MeNH2 adsorbed on α-cristobalite SiO2(101) with 4.9 single silanols per nm², coverage 0.61 per nm², intact; r2SCAN+rVV10; min. d(H···N), H-bond with surface O-H as the donor: 1.52 Å; largest C-N bond length change, adsorbed minus free molecule: 0.012 Å; largest C-H bond length change, adsorbed minus free molecule: -0.009 Å; largest N-H bond length change, adsorbed minus free molecule: 0.006 Å